ordered IrRhZnAl0.25In0.75 (space group P-43m, #215)
functional: HSE06
E_f: -0.5 eV per atom

MnPdGa2 (space group P4/mmm, #123), (1 1 0) facet, 5.9 Å slab
functional: r²SCAN
remark: doubtful: it includes the strain energy of another functional's geometry
surface formation energy: 1.1 J/m^2

K2VBr6 (space group C2/m, #12), (1 1 0) facet, 11.7 Å slab
functional: HISS
remark: doubtful: this k-mesh is coarse for a metal
electron affinity (EA): 5.1 eV

MoSi2-type Au2Al
functional: LDA
near-Fermi-level density of states (DOS, window half-width ≈ 0.4 eV): 0.236 states/eV per atom